Computed values

PdPtSe$_2$ in P4$_2$/m, temperature: 300, grain: 50 | r2SCAN | four-phonon scattering rate of heat-carrying phonons normalized to their total rate at room temperature (Boltzmann equation, r2SCAN functional): 12.6 % | mean free path above which phonons carry half of the heat at room temperature (Boltzmann transport, r²SCAN): 147.7 nm | κ$_L$/κ$_L$,bulk for a grain size of 50 nm (r2SCAN, 300 K): 32 %
ZnCoS$_2$ in P$\bar{4}$m2, temperature: 300 | r2SCAN+rVV10 | four-phonon scattering rate of heat-carrying phonons normalized to their total rate at room temperature (Boltzmann equation, r2SCAN functional): 20.2 % | mean free path above which phonons carry half of the heat at room temperature (Boltzmann transport, r²SCAN): 415.9 nm
chrisstanleyite Ag$_2$Pd$_3$Se$_4$, temperature: 300 | r2SCAN | four-phonon scattering rate of heat-carrying phonons normalized to their total rate at room temperature (Boltzmann equation, r2SCAN functional): 13.3 % | mean free path above which phonons carry half of the heat at room temperature (Boltzmann transport, r²SCAN): 29.5 nm
KAg$_3$Sn$_4$Ge$_3$Si$_3$As$_{12}$ in R3, temperature: 300 | r2SCAN+rVV10 | four-phonon scattering rate of heat-carrying phonons normalized to their total rate at room temperature (Boltzmann equation, r2SCAN functional): 19.0 % | mean free path above which phonons carry half of the heat at room temperature (Boltzmann transport, r²SCAN): 17.3 nm
BaCoN in Pnma, temperature: 300 | r2SCAN | four-phonon scattering rate of heat-carrying phonons normalized to their total rate at room temperature (Boltzmann equation, r2SCAN functional): 4.7 % | mean free path above which phonons carry half of the heat at room temperature (Boltzmann transport, r²SCAN): 32.8 nm
molybdenum monocarbide in I4$_1$md, temperature: 300 | r2SCAN | four-phonon scattering rate of heat-carrying phonons normalized to their total rate at room temperature (Boltzmann equation, r2SCAN functional): 1.0 % | mean free path above which phonons carry half of the heat at room temperature (Boltzmann transport, r²SCAN): 244.8 nm | r2SCAN gain in phonon thermal conductivity at room temperature with all elements monoisotopic: 81.2 %
PbNd3Hf3SbO14 in P3121, temperature: 300 | r2SCAN | four-phonon scattering rate of heat-carrying phonons normalized to their total rate at room temperature (Boltzmann equation, r2SCAN functional): 17.0 % | mean free path above which phonons carry half of the heat at room temperature (Boltzmann transport, r²SCAN): 1.9 nm
Ag$_3$Sn$_2$Ge$_3$P$_6$ in I$\bar{4}$3m, temperature: 300 | r2SCAN+rVV10 | four-phonon scattering rate of heat-carrying phonons normalized to their total rate at room temperature (Boltzmann equation, r2SCAN functional): 12.6 %
ordered K$_{1.5}$Li$_{0.5}$MgGeO$_4$ in Pca2$_1$, temperature: 300 | r2SCAN+rVV10 | four-phonon scattering rate of heat-carrying phonons normalized to their total rate at room temperature (Boltzmann equation, r2SCAN functional): 23.0 % | mean free path above which phonons carry half of the heat at room temperature (Boltzmann transport, r²SCAN): 20.3 nm
Cs$_2$CdGeSe$_4$ in Pca2$_1$, temperature: 300 | r2SCAN+rVV10 | four-phonon scattering rate of heat-carrying phonons normalized to their total rate at room temperature (Boltzmann equation, r2SCAN functional): 17.5 % | mean free path above which phonons carry half of the heat at room temperature (Boltzmann transport, r²SCAN): 13.2 nm
Ru$_2$TiGe in Fm$\bar{3}$m, temperature: 300 | r2SCAN+rVV10 | four-phonon scattering rate of heat-carrying phonons normalized to their total rate at room temperature (Boltzmann equation, r2SCAN functional): 8.2 % | mean free path above which phonons carry half of the heat at room temperature (Boltzmann transport, r²SCAN): 30.2 nm | relative increase in κ$_{ph}$ at room temperature with all elements monoisotopic (r²SCAN including dispersion forces): 28.1 %
TlPb$_6$BiNiSi$_6$O$_{21}$ in R3c, temperature: 300 | r2SCAN | four-phonon scattering rate of heat-carrying phonons normalized to their total rate at room temperature (Boltzmann equation, r2SCAN functional): 14.4 % | mean free path above which phonons carry half of the heat at room temperature (Boltzmann transport, r²SCAN): 13.4 nm
Pb$_7$Mn$_2$Si$_6$O$_{21}$ in R$\bar{3}$, temperature: 300 | r2SCAN | four-phonon scattering rate of heat-carrying phonons normalized to their total rate at room temperature (Boltzmann equation, r2SCAN functional): 17.4 % | mean free path above which phonons carry half of the heat at room temperature (Boltzmann transport, r²SCAN): 18.7 nm
CoMnSe$_2$ in I$\bar{4}$2d, temperature: 300 | r2SCAN | four-phonon scattering rate of heat-carrying phonons normalized to their total rate at room temperature (Boltzmann equation, r2SCAN functional): 17.6 % | mean free path above which phonons carry half of the heat at room temperature (Boltzmann transport, r²SCAN): 148.2 nm
3R-cuprous ferrite, temperature: 300 | r2SCAN+rVV10 | four-phonon scattering rate of heat-carrying phonons normalized to their total rate at room temperature (Boltzmann equation, r2SCAN functional): 13.3 % | mean free path above which phonons carry half of the heat at room temperature (Boltzmann transport, r²SCAN): 77.5 nm
RaMnO3 in P63/mmc, temperature: 300 | r2SCAN | four-phonon scattering rate of heat-carrying phonons normalized to their total rate at room temperature (Boltzmann equation, r2SCAN functional): 13.8 % | mean free path above which phonons carry half of the heat at room temperature (Boltzmann transport, r²SCAN): 41.8 nm
Ba$_4$ZnGa$_{12}$Ge$_4$P$_6$ in I$\bar{4}$3m, temperature: 300 | r2SCAN | four-phonon scattering rate of heat-carrying phonons normalized to their total rate at room temperature (Boltzmann equation, r2SCAN functional): 6.2 %
MnGe$_7$O$_{16}$ in Cmmm, temperature: 300 | r2SCAN | four-phonon scattering rate of heat-carrying phonons normalized to their total rate at room temperature (Boltzmann equation, r2SCAN functional): 2.7 % | mean free path above which phonons carry half of the heat at room temperature (Boltzmann transport, r²SCAN): 87.6 nm
Cs$_2$MgGeTe$_4$ in C2/c, temperature: 300 | r2SCAN+rVV10 | four-phonon scattering rate of heat-carrying phonons normalized to their total rate at room temperature (Boltzmann equation, r2SCAN functional): 21.2 % | mean free path above which phonons carry half of the heat at room temperature (Boltzmann transport, r²SCAN): 8.6 nm
ordered Cd$_{0.2}$Zn$_{0.8}$O in P$\bar{4}$m2, temperature: 300 | r2SCAN | four-phonon scattering rate of heat-carrying phonons normalized to their total rate at room temperature (Boltzmann equation, r2SCAN functional): 12.8 % | mean free path above which phonons carry half of the heat at room temperature (Boltzmann transport, r²SCAN): 17.7 nm
cerium oxyselenide in P$\bar{3}$m1, temperature: 300 | r2SCAN | four-phonon scattering rate of heat-carrying phonons normalized to their total rate at room temperature (Boltzmann equation, r2SCAN functional): 5.0 % | mean free path above which phonons carry half of the heat at room temperature (Boltzmann transport, r²SCAN): 35.8 nm
ZnWN$_2$ in P6$_3$mc, temperature: 300 | r2SCAN | four-phonon scattering rate of heat-carrying phonons normalized to their total rate at room temperature (Boltzmann equation, r2SCAN functional): 9.5 % | mean free path above which phonons carry half of the heat at room temperature (Boltzmann transport, r²SCAN): 45.0 nm
manganese germanium nitride in I$\bar{4}$2d, temperature: 300 | r2SCAN | four-phonon scattering rate of heat-carrying phonons normalized to their total rate at room temperature (Boltzmann equation, r2SCAN functional): 5.8 % | mean free path above which phonons carry half of the heat at room temperature (Boltzmann transport, r²SCAN): 274.6 nm | r2SCAN gain in phonon thermal conductivity at room temperature with all elements monoisotopic: 4.1 %
LaMnAsO$_6$ in P312, temperature: 300 | r2SCAN | four-phonon scattering rate of heat-carrying phonons normalized to their total rate at room temperature (Boltzmann equation, r2SCAN functional): 4.6 % | mean free path above which phonons carry half of the heat at room temperature (Boltzmann transport, r²SCAN): 22.6 nm
spinel MnIn$_2$O$_4$, temperature: 300 | r2SCAN | four-phonon scattering rate of heat-carrying phonons normalized to their total rate at room temperature (Boltzmann equation, r2SCAN functional): 4.6 % | mean free path above which phonons carry half of the heat at room temperature (Boltzmann transport, r²SCAN): 192.7 nm
TiTaRu$_4$GaGe in P4/mmm, temperature: 300 | r2SCAN | four-phonon scattering rate of heat-carrying phonons normalized to their total rate at room temperature (Boltzmann equation, r2SCAN functional): 7.4 % | mean free path above which phonons carry half of the heat at room temperature (Boltzmann transport, r²SCAN): 26.6 nm
monoclinic Sr2MgNiMn4O12 in #12, temperature: 300 | r2SCAN | four-phonon scattering rate of heat-carrying phonons normalized to their total rate at room temperature (Boltzmann equation, r2SCAN functional): 4.2 % | mean free path above which phonons carry half of the heat at room temperature (Boltzmann transport, r²SCAN): 25.9 nm
delafossite copper scandium oxide in R$\bar{3}$m, temperature: 300 | r2SCAN | four-phonon scattering rate of heat-carrying phonons normalized to their total rate at room temperature (Boltzmann equation, r2SCAN functional): 17.4 % | mean free path above which phonons carry half of the heat at room temperature (Boltzmann transport, r²SCAN): 76.2 nm
Mg$_4$VS$_5$ in I4/m, temperature: 300, grain: 20 | r2SCAN+rVV10 | four-phonon scattering rate of heat-carrying phonons normalized to their total rate at room temperature (Boltzmann equation, r2SCAN functional): 12.0 % | mean free path above which phonons carry half of the heat at room temperature (Boltzmann transport, r²SCAN): 54.9 nm
rubidium magnesium hydride in P6$_3$/mmc, temperature: 300 | r2SCAN | four-phonon scattering rate of heat-carrying phonons normalized to their total rate at room temperature (Boltzmann equation, r2SCAN functional): 17.0 % | mean free path above which phonons carry half of the heat at room temperature (Boltzmann transport, r²SCAN): 17.7 nm
Be2NiO3 in P42/mmc, temperature: 300 | r2SCAN | four-phonon scattering rate of heat-carrying phonons normalized to their total rate at room temperature (Boltzmann equation, r2SCAN functional): 2.7 % | mean free path above which phonons carry half of the heat at room temperature (Boltzmann transport, r²SCAN): 81.7 nm
HgCd3Sb3As2P3 in P21, temperature: 300 | r2SCAN | four-phonon scattering rate of heat-carrying phonons normalized to their total rate at room temperature (Boltzmann equation, r2SCAN functional): 16.6 % | mean free path above which phonons carry half of the heat at room temperature (Boltzmann transport, r²SCAN): 116.0 nm